Simulation summary

We ran r2SCAN on SrLa4Pt4 in I4/m and found that its cell parameter a is 9.664 angstrom, its length of lattice vector c is 5.930 angstrom, its crystallographic density D<sub>x</sub> is 8.537 g/cm³, its average nearest-neighbor distance ⟨d<sub>NN</sub>⟩ is 2.941 angstrom and its separation of the closest pair of atoms is 2.915 angstrom.
We ran r2SCAN on Pb4 Se1 Sn1 Te4 in No. 166 and found that its cell parameter a is 4.547 angstrom, its length of lattice vector c is 55.68 angstrom, its crystallographic density D<sub>x</sub> is 7.681 g/cm³, its average nearest-neighbor distance ⟨d<sub>NN</sub>⟩ is 3.193 angstrom and its separation of the closest pair of atoms is 3.120 angstrom.
We ran HSE06 on Cs1 H3 Na2 in No. 71 and found that its cell parameter a is 4.175 angstrom, its b is 4.765 angstrom, its length of lattice vector c is 11.92 angstrom, its crystallographic density D<sub>x</sub> is 2.548 g/cm³, its average nearest-neighbor distance ⟨d<sub>NN</sub>⟩ is 2.441 angstrom and its separation of the closest pair of atoms is 2.267 angstrom.
When Ca substituting for Bi in GeBi2Te4 in R-3m (12.5% Ca) is calculated with r2SCAN+rVV10, the cell parameter a is 4.316 angstrom, the length of lattice vector c is 41.83 angstrom, the ⟨d⟩ from the doped site to its 6 NNs is 3.146 angstrom and the volumetric strain based on volume per atom is -1.136 %.
When niobium on the tungsten site (next to 6 V and 2 W) in V3 W5 in No. 229 (1 out of 20) is calculated with r2SCAN, the cell parameter a is 6.200 angstrom, the ⟨d⟩ from the doped site to its 8 NNs is 2.705 angstrom and the volumetric strain based on volume per atom is 0.420 %.
We ran PBEsol on Ba3 Ca1 Ni1 in No. 166 and found that its cell parameter a is 8.554 angstrom and its length of lattice vector c is 10.45 angstrom.
We ran r2SCAN on Zr4C3 in Cmmm and found that its cell parameter a is 6.695 angstrom, its b is 9.369 angstrom, its length of lattice vector c is 3.335 angstrom, its crystallographic density D<sub>x</sub> is 6.364 g/cm³, its average nearest-neighbor distance ⟨d<sub>NN</sub>⟩ is 2.310 angstrom and its average distance from C to its 6 nearest neighbors is 2.338 angstrom.
When Si substituting for Al in Ca2AlO4 in I4/mmm (1 in 5) is calculated with r2SCAN, the cell parameter a is 3.654 angstrom, the length of lattice vector c is 11.81 angstrom, the ⟨d⟩ from the doped site to its 6 NNs is 1.779 angstrom and the volumetric strain based on volume per atom is -1.510 %.
We ran r2SCAN on arsenic on the selenium site (site 2 of 3) in ordered Sn<sub>0.75</sub>Ge<sub>0.25</sub>Se in No. 31 (1 out of 16) and found that its cell parameter a is 11.89 angstrom, its b is 5.955 angstrom, its length of lattice vector c is 5.970 angstrom, its ⟨d⟩ from the doped site to its 6 NNs is 2.900 angstrom and its volumetric strain based on volume per atom is -5.045 %.
When Ti substituting for Pd (11-fold site) in Pd2Ge in P31m (1 in 18) is calculated with r2SCAN, the cell parameter a is 6.667 angstrom, the length of lattice vector c is 3.553 angstrom, the ⟨d⟩ from the doped site to its 11 NNs is 2.852 angstrom and the volumetric strain based on volume per atom is 0.605 %.
We ran r2SCAN on tellurium on the boron site (site 2 of 3) in yttrium tetraboride in No. 127 (1 out of 32) and found that its cell parameter a is 7.244 angstrom, its length of lattice vector c is 4.086 angstrom, its ⟨d⟩ from the doped site to its 3 NNs is 2.107 angstrom and its volumetric strain based on volume per atom is 5.724 %.
We ran r2SCAN on potassium on the strontium site in orthorhombic perovskite strontium hafnium oxide in No. 62 (1 out of 8) and found that its cell parameter a is 5.803 angstrom, its b is 8.183 angstrom, its length of lattice vector c is 5.787 angstrom, its ⟨d⟩ from the doped site to its 8 NNs is 2.854 angstrom and its volumetric strain based on volume per atom is 0.636 %.
We ran r2SCAN+D3(BJ) on iodine on the sulfur site in S1 Se1 W1 in No. 187 (1 out of 8) and found that its cell parameter a is 3.254 angstrom, its length of lattice vector c is 13.01 angstrom, its ⟨d⟩ from the doped site to its 3 NNs is 2.813 angstrom and its volumetric strain based on volume per atom is 3.520 %.
We ran r2SCAN on Ge5 Sn1 in No. 115 and found that its cell parameter a is 4.118 angstrom and its length of lattice vector c is 17.52 angstrom.
We ran r2SCAN on Ge substituting for Si in CaLaGaSi in Amm2 (1 in 7) and found that its cell parameter a is 4.102 angstrom, its b is 4.560 angstrom, its length of lattice vector c is 11.15 angstrom, its ⟨d⟩ from the doped site to its 2 NNs is 2.624 angstrom and its volumetric strain based on volume per atom is 0.258 %.
We ran r2SCAN+D3(BJ) on Ga2 In1 Se2 Te1 in No. 8 and found that its cell parameter a is 20.51 angstrom, its b is 3.939 angstrom, its length of lattice vector c is 8.706 angstrom, its crystallographic density D<sub>x</sub> is 5.295 g/cm³, its average nearest-neighbor distance ⟨d<sub>NN</sub>⟩ is 2.530 angstrom and its conventional unit cell angle β is 105.7 °.
When iron on the arsenic site (6-fold site) in monoclinic diarsenic tritelluride (1 out of 12) is calculated with r2SCAN+rVV10, the cell parameter a is 14.61 angstrom, the b is 3.997 angstrom, the length of lattice vector c is 9.947 angstrom, the ⟨d⟩ from the doped site to its 6 NNs is 2.760 angstrom and the volumetric strain based on volume per atom is -1.675 %.
When ErPtSb in F-43m is calculated with PBEsol, the cell parameter a is 6.521 angstrom.
When Ni5 Pd1 Sc1 Ti1 in No. 123 is calculated with r2SCAN, the cell parameter a is 3.699 angstrom, the length of lattice vector c is 7.307 angstrom, the crystallographic density D<sub>x</sub> is 8.185 g/cm³, the average nearest-neighbor distance ⟨d<sub>NN</sub>⟩ is 2.596 angstrom, the average distance from Pd to its 12 nearest neighbors is 2.600 angstrom and the average distance from Ni to its 12 nearest neighbors is 2.606 angstrom.
When Er substituting for La in hexagonal La2O3 in P-3m1 (1 in 18) is calculated with PBEsol, the cell parameter a is 3.893 angstrom, the length of lattice vector c is 6.020 angstrom, the ⟨d⟩ from the doped site to its 7 NNs is 2.416 angstrom and the volumetric strain based on volume per atom is -1.007 %.
We ran HSE06 on chromium on the vanadium site in Ca2 O3 V1 in No. 12 (1 out of 8) and found that its cell parameter a is 5.653 angstrom, its b is 3.310 angstrom, its length of lattice vector c is 7.886 angstrom, its ⟨d⟩ from the doped site to its 6 NNs is 2.232 angstrom and its volumetric strain based on volume per atom is 0.293 %.
We ran r2SCAN on Re substituting for Cr in AlB2-type CrB2 in P6/mmm (1 in 8) and found that its cell parameter a is 2.992 angstrom, its length of lattice vector c is 3.083 angstrom, its ⟨d⟩ from the doped site to its 12 NNs is 2.341 angstrom and its volumetric strain based on volume per atom is 1.742 %.
We ran r2SCAN on Ga substituting for Hg in wurtzite-stannite Cu2HgGeS4 in Pmn21 (1 in 4) and found that its cell parameter a is 7.774 angstrom, its b is 6.502 angstrom, its length of lattice vector c is 6.256 angstrom, its ⟨d⟩ from the doped site to its 4 NNs is 2.345 angstrom and its volumetric strain based on volume per atom is -0.674 %.
We ran r2SCAN on vanadium on the tungsten site in α-tungsten diphosphide (25% V-doped) and found that its cell parameter a is 8.480 angstrom, its b is 3.178 angstrom, its length of lattice vector c is 7.372 angstrom, its ⟨d⟩ from the doped site to its 11 NNs is 2.648 angstrom and its volumetric strain based on volume per atom is -1.591 %.